crystal, symmetry, system, theory, remark, electron affinity (EA) [eV], experiment
magnesium sulfide, -, "slab cut parallel to the (001) plane, approximately 10 Å thick, with Cd on the outermost Mg sites", PBE+D3(BJ), -, 4.39, -
Si₂GeP₃, -, isolated sheet, DFT (PBE), -, 4.00, -
trigonal Al₂NP, "P3m1, trigonal", "(11-20) face, slab thickness = 8.7 Å", revPBE, -, 3.80, -
monoclinic lithium metaborate, "P2₁/c, monoclinic", "(010) face, slab thickness = 4.4 Å", HSE06@PBE, doubtful: the cell's symmetry or starting geometry may have kept it from a lower structure, 1.67, -
SnGeTeSe, -, isolated sheet, HSE06 hybrid DFT, doubtful, 3.49, -
rhombohedral SnGe₃, "R3m, rhombohedral", "(11-20) face, slab thickness 4.2 Å, H-passivated", DFT (PBE), -, 3.41, -
2H-WTe2, P63/mmc, "sheet, 3 layers", PBE0@PBE, -, 3.18, -
orthorhombic BiNbTe₄, "Pmn2₁, orthorhombic", "(100) face, slab thickness = 7.6 Å", DFT (PBEsol), -, 4.53, -
CuPt-ordered In2AsSb, R3m, "(11-20) surface, 4.5 Å film", DFT (PBEsol), -, 3.70, -
SnGeSiN₄, -, "slab cut parallel to the (100) plane, approximately 14 Å thick, indexed in the ordered unit cell, with Hf on the outermost Sn sites", r2SCAN meta-GGA, -, 4.33, -
lead carbonate, -, "slab cut parallel to the (010) plane, approximately 8 Å thick, with S on the outermost O sites", PW91, -, 3.21, -
trigonal Ga₃P₂As, "P3m1, trigonal", "(11-20) face, slab thickness = 5.8 Å", PBEsol+D3, -, 5.02, -
hexagonal aluminum nitride, "P-6m2, hexagonal", "isolated sheet, thickness of 4 layers", DFT (PBE), doubtful, 3.24, "AlN (phase not stated): electron affinity = 1.9 eV (clean surface, approximate)"
BN, -, sheet, PBE0+D4, -, 0.68, -
wurtzite InSb, P63mc, "(10-10) surface, 15.9 Å film", DFT (PBEsol), -, 4.14, InSb (phase not stated): electron affinity = 4.59 eV (77 K)
Ge5SiAsP5, Cm, "sheet, 2 layers", PBEsol+D3(BJ), doubtful, 4.35, -